DFT results

We ran r²SCAN on Li4SnS4 (I-42m) and found that its elastic constant C33 is 23.03 GPa, its elastic constant C44 is 12.74 GPa, its Poisson's ratio (Hill average) is 0.273, its longitudinal speed of sound in a polycrystal is 4.152 km/s, its transverse speed of sound in a polycrystal is 2.320 km/s and its elastic Debye temperature is 275.0 K. When VNiSi3 (Cmmm) is calculated with PET-OMat-S (machine-learned potential) (remark: doubtful: it relaxed to a cell whose proportions differ from the given one's by over 8%), the shear modulus (Hill average) is 57.02 GPa, the Young's modulus (Hill average) is 148.8 GPa, the Poisson's ratio (Hill average) is 0.305, the longitudinal speed of sound in a polycrystal is 6.629 km/s, the transverse speed of sound in a polycrystal is 3.513 km/s and the elastic Debye temperature is 485.8 K. When MnPt9Au2 (P4/mmm) is calculated with GGA-PBEsol, the density is 20.15 g/cm³, the mean distance to the nearest neighbour is 2.744 Å, the lattice constant a is 3.918 Å, the lattice constant c is 11.84 Å and the mean distance from the Pt site to its 12 nearest neighbours is 2.777 Å. When BaCuAs (I4_1md) is calculated with MACE-MPA-0 (machine-learned potential), the bulk modulus is 45 GPa. When TaNi7 (P-6m2) is calculated with GGA-PBEsol (remark: without LO-TO splitting), the top optical phonon is 294 cm⁻¹. When Ba5Bi2OS (P4/mmm) is calculated with SevenNet-0+D3(BJ) (machine-learned potential), the volume is 37.3 Å³ per atom. We ran HSEsol on Ti3Co7 (C2/m) (at 10 GPa) and found that its density of states within about 0.2 eV of the Fermi level is 0.377 states/eV per atom. We ran MACE-MPA-0 (machine-learned potential) on TaNb3N4 (P2_1/m) (at 3 GPa) and found that its volume is 11.0 Å³ per atom. When AuGaClBr3 (P1) is calculated with GGA-PBEsol, the volume is 33.9 Å³ per atom. We ran r²SCAN on Pb3CdSnTe5 (R3m) (+0.8% biaxial strain in the (0001) plane) and found that its strain normal to the (0001) plane is -0.829 %. When ZrCo3Ge4 (Pm) is calculated with GGA-PBEsol, the volume is 14.2 Å³ per atom. When wurtzite BeO (P63mc) (+1.8% shear strain between [11-20] and [1-100]) is calculated with TASK, the calculated smallest direct gap is 9.977 eV. Experimentally, unstrained BeO (wurtzite, P63mc) has a band gap of 10.5 eV (approximate value). We ran PBE0 on TlYbSe2 (P6_3/mmc) (remark: 4f levels left out) and found that its calculated band gap is 2.14 eV. When KScRu2O6 (P4/mmm) (at 6 GPa) is calculated with r²SCAN, the density of states within about 0.2 eV of the Fermi level is 0.533 states/eV per atom. When ScPbIO6 (P312) is calculated with GGA-PBEsol, the hole mass (harmonic mean over directions) is 0.636 m_e, the shear modulus (Hill average) is 37.29 GPa, the Young's modulus (Hill average) is 98.61 GPa, the elastic constant C11 is 188.0 GPa and the elastic constant C12 is 107.0 GPa. We ran r²SCAN+D3(BJ) on Er2CCl2 (P-3m1) and found that its net moment is 1.20 μB per atom. We ran HSE on GaAl4As4Sb (Imm2) (-0.75% biaxial strain in the (001) plane) and found that its longest distance from As to its first shell of neighbours is 2.470 Å and its strain normal to the (001) plane is 0.664 %. When Ta6ZrRu (I4/mmm) (on the lattice of Ta6VRu) is calculated with GGA-PBEsol, the calculated band gap is 0.00 eV. We ran r²SCAN+D3(BJ) on C7H5NO5 (P-1) (+0.75% biaxial strain in the (001) plane) and found that its mean electron mass is 3.54 electron masses. We ran GGA-PBEsol on ZrTaPd8 (Cmmm) and found that its density of states within about 0.2 eV of the Fermi level is 1.041 states/eV per atom. We ran r²SCAN on YNbSe4 (C2/c) (+1.5% biaxial strain in the (100) plane) and found that its calculated smallest direct gap is 0.508 eV. We ran optPBE-vdW on Ca2Al3Ga5 (Amm2) (+2% biaxial strain in the (010) plane) (remark: doubtful) and found that its energy relative to the unstrained cell is 5.045 meV/atom. When PbGeSi (P-3m1) (-1.2% biaxial strain in the (0001) plane) is calculated with GGA-PBEsol, the calculated band gap is 0.00 eV. When Cu3SbSe4 (Fmm2) is calculated with SCAN+rVV10, the density of states within about 0.4 eV of the Fermi level is 0.340 states/eV per atom.